{"formula": "orthorhombic Ga4IrCoY2", "sg": "Amm2", "xc": "r2SCAN meta-GGA", "electrons per atom (filled shells, Y 4d)": 2.1, "band centre from the Fermi level (filled shells, Y 4d) [eV]": -2.56, "electrons per atom (filled shells, Co 3d)": 7.9, "band centre from the Fermi level (filled shells, Co 3d) [eV]": -1.59, "electrons per atom (filled shells, Ir 5d)": 8.1, "band centre from the Fermi level (filled shells, Ir 5d) [eV]": -2.79}
{"formula": "monoclinic MoLu2O6", "sg": "C2/c", "xc": "r2SCAN meta-GGA", "electrons per atom (filled shells, Lu 5d)": 1.1, "band centre from the valence band top (filled shells, Lu 5d) [eV]": -3.34, "electrons per atom (filled shells, Lu 4f)": 14, "band centre from the valence band top (filled shells, Lu 4f) [eV]": -2.23, "electrons per atom (filled shells, Mo 4d)": 3.3, "band centre from the valence band top (filled shells, Mo 4d) [eV]": -5.36}
{"formula": "triclinic Sn2Ga3In2", "sg": "P-1", "xc": "r2SCAN meta-GGA", "electrons per atom (filled shells, In 5s)": 1.2, "band centre from the Fermi level (filled shells, In 5s) [eV]": -4.98, "electrons per atom (filled shells, In 5p)": 1.7, "band centre from the Fermi level (filled shells, In 5p) [eV]": -3.78, "electrons per atom (filled shells, Ga 4s)": 1.2, "band centre from the Fermi level (filled shells, Ga 4s) [eV]": -6.23}
{"formula": "orthorhombic RhDyGe2", "sg": "Immm", "xc": "r2SCAN meta-GGA", "electrons per atom (filled shells, Ge 4p)": 2.7, "band centre from the Fermi level (filled shells, Ge 4p) [eV]": -3.22}
{"formula": "orthorhombic InAg5Ba6", "sg": "Immm", "xc": "r2SCAN meta-GGA", "electrons per atom (filled shells, In 5p)": 3.2, "band centre from the Fermi level (filled shells, In 5p) [eV]": -0.84}
{"formula": "tetragonal Ga5Ni2Hf", "sg": "I4/mmm", "xc": "r2SCAN meta-GGA", "electrons per atom (filled shells, Hf 5d)": 3.4, "band centre from the Fermi level (filled shells, Hf 5d) [eV]": -2.88, "electrons per atom (filled shells, Ni 3d)": 8.9, "band centre from the Fermi level (filled shells, Ni 3d) [eV]": -2.24, "electrons per atom (filled shells, Ga 4s)": 1.0, "band centre from the Fermi level (filled shells, Ga 4s) [eV]": -7.23}
{"formula": "hexagonal Co11Pr3B4", "sg": "P6/mmm", "xc": "r2SCAN meta-GGA", "electrons per atom (filled shells, Pr 5d)": 2.5, "band centre from the Fermi level (filled shells, Pr 5d) [eV]": -2.86, "electrons per atom (filled shells, Co 3d)": 7.8, "band centre from the Fermi level (filled shells, Co 3d) [eV]": -2.32, "electrons per atom (filled shells, B 2p)": 2.6, "band centre from the Fermi level (filled shells, B 2p) [eV]": -3.84}
{"formula": "orthorhombic NbCuCs2S4", "sg": "Fddd", "xc": "r2SCAN+rVV10", "electrons per atom (filled shells, Cs 5p)": 6.0, "band centre from the valence band top (filled shells, Cs 5p) [eV]": -7.98, "electrons per atom (filled shells, Cu 3d)": 9.6, "band centre from the valence band top (filled shells, Cu 3d) [eV]": -1.80, "electrons per atom (filled shells, Nb 4d)": 4.0, "electrons per atom (filled shells, S 3p)": 4.8}